DFT results

Q: What does r2SCAN give for Fe6Ga2B(011) in Pnnm?
A: The surface energy σ is 1.7 J m⁻².

Task: estimate the r2SCAN+rVV10 result for a (112)-oriented surface of Mg2(BO3)(OH) in Pna2_1.
Answer: surface energy σ 1.1 J m⁻²

Task: estimate the r2SCAN+rVV10 result for C26H22O2N6S16(01-1) in P-1.
Answer: surface energy σ 0.2 J m⁻²

Task: estimate the r2SCAN result for the (201) surface of ScFeSi in Pnma.
Answer: surface energy σ 2.0 J m⁻²

Task: estimate the r2SCAN+U result for the (11-20) surface of Fe3In2GaO9 in P63/mcm.
Answer: surface energy σ 1.3 J m⁻²

Q: What does r2SCAN+rVV10 give for PbSnS2(21-34) in R-3m?
A: The surface energy σ is 0.4 J m⁻².

Q: What does r2SCAN give for MgMn2Zn(210) in Fm-3m?
A: The surface energy σ is 1.3 J m⁻².

Q: What does r2SCAN give for Ta3BN(130) in Cmcm?
A: The surface energy σ is 2.4 J m⁻².

Q: What does r2SCAN give for MoMn2Co3B3(001) in Pmma?
A: The surface energy σ is 2.9 J m⁻².

Q: What does r2SCAN give for Li6Mn2ON2S(100) in Pc (remark: may be polar)?
A: The surface energy σ is 1.0 J m⁻².

Q: What does r2SCAN give for ThMnCoSn2(110) in P4/nmm?
A: The surface energy σ is 1.1 J m⁻².

Q: What does r2SCAN give for Li2Sc3P3S(001) in P4/mmm?
A: The surface energy σ is 0.5 J m⁻².

Task: estimate the r2SCAN+rVV10 result for KZr3F13(01-12) in R-3m.
Answer: surface energy σ 0.4 J m⁻²

Q: What does r2SCAN give for ScCuSi(11-21) in P-62m?
A: The surface energy σ is 1.6 J m⁻².

Task: estimate the r2SCAN result for LiGaS2(110) in Pca2_1.
Answer: surface energy σ 0.6 J m⁻²

Q: What does r2SCAN give for Mo2B2O9(100) in Pm?
A: The surface energy σ is 0.3 J m⁻².

Task: estimate the r2SCAN+rVV10 result for the (10-10) surface of TlZr3F13 in P-3m1.
Answer: surface energy σ 0.4 J m⁻²

Q: What does r2SCAN give for PbHfF6(221) in Cmme?
A: The surface energy σ is 0.5 J m⁻².

Q: What does r2SCAN+rVV10 give for the (001) surface of Cs2Cd3S6 in C2/c (remark: perhaps lowered by a distortion)?
A: The surface energy σ is 0.3 J m⁻².

Q: What does r2SCAN give for Cr2Mn3H5(10-10) in P-3m1?
A: The surface energy σ is 1.3 J m⁻².

Q: What does r2SCAN give for Ba2SrCu3O7(010) in Pmmm?
A: The surface energy σ is 0.9 J m⁻².

Q: What does r2SCAN+rVV10 give for TiTe3(10-3) in P2_1/m (remark: perhaps lowered by a distortion)?
A: The surface energy σ is 0.3 J m⁻².

Q: What does r2SCAN give for Mn2Be(211) in I4/mcm?
A: The surface energy σ is 2.1 J m⁻².

Task: estimate the r2SCAN+rVV10 result for CuSnCl3(10-10) in R-3c.
Answer: surface energy σ 0.2 J m⁻²